Simulation summary

Crystal	Case	Method	Remark	Quadrupole coupling C_Q of ¹⁷O [MHz]
amorphous InGaZnO4	O atom (bonded to 3 In and 1 Zn at 1.98 to 2.16 Å), defect-free, quenched sample 1	HSE06 on r²SCAN geometries	such values missed their lab check; a learned potential made the glass	-2.42